Task: estimate the LC-ωPBE-D3(BJ)/SMD//B3LYP-D4 result for HCl attack on cluster-modeled low-k organosilicate (Si(OSiH3)2(CH3)-OSiH3) in water with Si-O bond rupture (explicit solvation by 3 extra waters, 1 molar etchant in preassociated form, direct channel, not via an adduct) (remark: this method missed its lab check; the change with temperature is unreliable).
Answer: log10 of the Eyring rate per bond in s⁻¹ (80 °C, 1 mol/L of preassociated etchant) -1.8

Q: What does LC-ωPBE-D3(BJ)/SMD//B3LYP-D4 give for the Ga-O bond-breaking step in wet etching of Ga2O3 (modeled by the GaF2(H2O)-OGa(OH)2(H2O) cluster) by liquid water (3 extra explicit H2O, pure water, hydrolysis reaction) (remark: this method missed its lab check; the change with temperature is unreliable; the metal has fewer neighbors than in many solids, so may react far more easily than its film; the metal may hold too few waters; ωB97M-V's barriers on metals are below measured ones; forms with a further bridge, which can be much lower, were left out)?
A: The log10 of the Eyring rate per bond in s⁻¹ (80 °C, in pure water) is 7.3 and the log10 of the Eyring rate per bond in s⁻¹ (160 °C, in pure water) is 7.5.

Q: What does LC-ωPBE-D3(BJ)/SMD//B3LYP-D4 give for the reaction in which HCl cleaves the Sn–N bond of Sn(OH)3-NHSn(OH)3, a model fragment of an oxidised tin nitride surface, in an aqueous medium (via initial addition of the incoming ligand to the metal, 1 M etchant as a preformed complex, 3 added explicit waters) (remark: this method missed its lab check; the change with temperature is unreliable; the metal has fewer neighbors than in many solids, so may react far more easily than its film; the metal may hold too few waters; ωB97M-V's barriers on metals are below measured ones; forms with a further bridge, which can be much lower, were left out)?
A: The log10 of the Eyring rate per bond in s⁻¹ (80 °C, 1 mol/L of preassociated etchant) is 4.9.

Task: estimate the LC-ωPBE-D3(BJ)/SMD//B3LYP-D4 result for the aqueous cleavage of the B-O bond of [B(OH)F2-OSiH3]⁻ (a cluster model of borosilicate glass) by F⁻ (3 more waters included explicitly, 1 mol dm⁻³ etchant, proceeds dissociatively) (remark: this method missed its lab check; the change with temperature is unreliable; continuum solvation is poor at so high a charge).
Answer: log10 of the Eyring rate per bond in s⁻¹ (80 °C, 1 mol/L of etchant) -9.2

Task: estimate the r2SCAN-D4/SMD//B3LYP-D4 result for the aqueous cleavage of the Si-O bond of Si(CH2Cl)(OH)2-OSiH3 (a cluster model of a low-k film or a silane's monolayer) by water (helped by H3PO4) (3 further explicit waters, etchant at 1 mol/L, associative path) (remark: this method missed its lab check; the change with temperature is unreliable).
Answer: log10 of the Eyring rate per bond in s⁻¹ (80 °C, 1 mol/L of etchant) -0.3 and log10 of the Eyring rate per bond in s⁻¹ (160 °C, 1 mol/L of etchant) -0.1

Task: estimate the ωB97M-V/C-PCM//B3LYP-D4 result for the aqueous cleavage of the Ge-Si bond of GeH(OH)2-SiH3 (a cluster model of SiGe) by HF (3 further explicit waters, etchant at 1 mol/L, associative path) (remark: this method missed its lab check; the change with temperature is unreliable; ωB97M-V's barriers for Ge and SiGe are far above those from measured etch rates).
Answer: log10 of the Eyring rate per bond in s⁻¹ (80 °C, 1 mol/L of etchant) -13.3

Task: estimate the LC-ωPBE-D3(BJ)/SMD//B3LYP-D4 result for rupture of the silicon–carbon bond of the low-k organosilicate model compound Si(OH)F2-CH3 by the F⁻ anion in an aqueous medium (3 extra explicit H2O, [etchant] = 1 M, associative pathway) (remark: this method missed its lab check; the change with temperature is unreliable).
Answer: log10 of the Eyring rate per bond in s⁻¹ (80 °C, 1 mol/L of etchant) -12.5

Task: estimate the r2SCAN-D4/SMD//B3LYP-D4 result for Si–Si bond scission by OH⁻ in water for the silicon model cluster Si(OH)F2–SiH3 (3 extra explicit H2O, [etchant] = 1 M, associative pathway) (remark: this method missed its lab check; the change with temperature is unreliable).
Answer: log10 of the Eyring rate per bond in s⁻¹ (80 °C, 1 mol/L of etchant) 5.6